Calculated properties

Calculations on Hg3VSe2F6 (C2/m) with r2SCAN+U+rVV10 yield an effective mass of holes in a direction inclined at 22° to [10−1] of 14 m_0, an effective mass of holes in the b direction of 30 m_0 and an effective mass of holes in a direction inclined at 27° to [101] of 33 m_0.
Calculations on triclinic C23H27N3O3S (P1) with r2SCAN+rVV10 yield an effective mass of holes in a direction inclined at 23° to [110] of 7.2 m_0, a hole effective mass at 20° from the normal to the bc plane of 22 m_0 and a hole effective mass at 23° from the normal to the ab plane of 37 m_0.
Calculations on CuMn2O6 (P-31m) with r2SCAN+U+rVV10 yield an effective hole mass parallel to the ab plane of 2.8 m_0 and a hole eff. mass (c direction) of 4.4 m_0.
With r2SCAN+rVV10, we obtain for triclinic AlGaMgSeTe3 (P1) an effective mass of holes in a direction inclined at 19° to [1−1−1] of 0.49 m_0, an effective mass of holes in a direction inclined at 24° to [110] of 0.97 m_0 and an effective mass of holes in a direction inclined at 17° to [101] of 4.5 m_0.
Calculations on orthorhombic Cl5Cs2LiSr (Cmc2_1) with r2SCAN+rVV10 yield a m*_h,a of 6.8 m_0 and a hole eff. mass (c direction) of 15 m_0.
With DFT-r2SCAN, we obtain for CaBeZr2N4 (Cmcm) a hole eff. mass (c direction) of 0.48 m_0, a m*_h,a of 1.5 m_0 and an effective mass of holes in the b direction of 2.8 m_0.
Calculations on orthorhombic Cu2O7Se2 (Pba2) with r2SCAN+rVV10 yield an effective mass of holes in the b direction of 5.9 m_0, a hole eff. mass (c direction) of 13 m_0 and a m*_h,a of 16 m_0.
With r2SCAN+rVV10, we obtain for triclinic C13H21BrMgO (P-1) an effective mass of holes in a direction inclined at 3° to [1−1−1] of 3.9 m_0 and a hole mass m_h at 24° off the b-axis of 49 m_0.
With DFT-r2SCAN, we obtain for alpha-B3O6Tb a hole effective mass at 5° from the normal to the bc plane of 1.2 m_0, a hole mass 5° off the c-axis of 3.1 m_0 and an effective mass of holes in the b direction of 5.0 m_0.
With r2SCAN+rVV10, we obtain for monoclinic Rb3S3Sc (C2/m) a hole effective mass perpendicular to the bc plane of 7.8 m_0, an effective mass of holes in the b direction of 9.6 m_0 and a hole eff. mass (c direction) of 25 m_0.
With r2SCAN+rVV10, we obtain for Sn(SH)I (C2/m) an effective mass of holes in the b direction of 0.81 m_0, a hole mass 2° off the c-axis of 1.3 m_0 and a hole effective mass at 2° from the normal to the bc plane of 2.8 m_0.
With DFT-r2SCAN, we obtain for monoclinic As2O7Zr (C2/c) an effective mass of holes in the b direction of 3.3 m_0, an effective mass of holes in a direction inclined at 13° to [10−1] of 3.5 m_0 and an effective mass of holes in a direction inclined at 6° to [101] of 18 m_0.